Calculated properties

With harmonic transition-state theory on RPBE//rev-vdW-DF2, we obtain for the decomposition of surface-bound CH3C(C)C(CH)CH3 to surface-bound CH3C(C)C(C)CH3 and hydrogen adatom on Ru(10-11) a log10 k_fwd (s⁻¹) at 200 °C of 10.1, a log10 k_fwd (s⁻¹) at 300 °C of 10.7, a log10 k_fwd (s⁻¹) at 400 °C of 11.1 and a log10 of the reverse reaction rate per site in s⁻¹ at unit coverages and 300 °C of 5.6.
With harmonic transition-state theory on rev-vdW-DF2, we obtain for the reaction MoO2Br2* → MoOBr2* + O* on Mo(110) precovered with 6.2 O per nm² (1.12 nm² cell) (remark: this method missed its lab check on clean surfaces' barriers; the layer rearranges into a higher form than its reference, and a lower one may exist; it may split as it lands; may be too fast, as any rise to the separated fragments isn't counted) a log10 k_fwd (s⁻¹) at 200 °C of 7.1, a log10 k_fwd (s⁻¹) at 300 °C of 8.1 and a log10 k_fwd (s⁻¹) at 400 °C of 8.8.